formula & symmetry & system & theory & remark & theoretical energy band gap [eV] & measured \\
\hline
cubic perovskite TiBaO$_{3}$ & - & at 6 gigapascals & GW (G0W0 from PBE) & - & 3.03 & TiBaO3 (Pm-3m) at ambient pressure: band gap = 3.41 eV (thermal gap from high-temperature equilibrium conductivity (above 600 C), conductivity minimum vs PO2) \\
Nb & Fm-3m & - & PW91 & - & 0.00 & Nb (Im-3m): band gap = 0 eV (a metal, no gap) \\
B2 MnNi & - & uniaxial [111] strain of -4.5% & PBEsol & - & 0.00 & unstrained MnNi (L1_0, P4/mmm): band gap = 0 eV (a metal, no gap) \\
wurtzite AlAs & P63mc & - & GW (G0W0 from LDA) & - & 2.16 & AlAs (F-43m): band gap = 2.16 eV (298 K) \\
Ge$_{3}$Si$_{3}$N$_{8}$ & No. 44 & -2% (001) biaxial strain & HSE06@PBE & - & 3.26 & - \\
GaS & - & isolated sheet, under an in-plane biaxial strain of +1.2% & HSE06@PBE & - & 2.83 & - \\
InAg$_{2}$Li & No. 225 & same cell size and shape as LiAg$_{2}$Ge & PBEsol & - & 0.00 & - \\
Al$_{4}$GaYN$_{6}$ & No. 8 & same cell size and shape as ScGaAl$_{4}$N$_{6}$ & rSCAN & - & 3.56 & - \\
AlInPSb & No. 25 & +0.75% (010) biaxial strain & GW (G0W0 from PBE) & - & 0.75 & - \\
NaCrSe2 & C2/m & - & HSE03 & not the ground state & 1.16 & - \\
Hf1 S6 Ti1 Zr1 & - & 2D form & PBEsol & - & 0.71 & - \\
K₆ZnS₄ & #186 & ε_[11-20] = +1.5%, uniaxial & HSE06@PBE & - & 3.01 & - \\